tetragonal AgNa2PoF (P4/mmm, no. 123) by r2SCAN -> average volume per atom 21 Å³/atom
Ge2SO3 (P21) by PBEsol -> electron effective mass 0.43 m_e
tetragonal RhMn3As (P-4m2, no. 115) by LDA (remark: doubtful: it relaxed to a cell whose proportions differ from the given one's by over 8%) -> D(E) averaged from about 0.4 eV below to about 0.4 eV above EF 1.470 states/eV per atom, largest local magnetic moment (spin contribution) 0.440 Bohr magnetons
BaAg3Ge (I4mm), on the lattice of BaAg3Pb by HSE06 -> D(E) averaged from about 0.2 eV below to about 0.2 eV above EF 0.393 states/eV per atom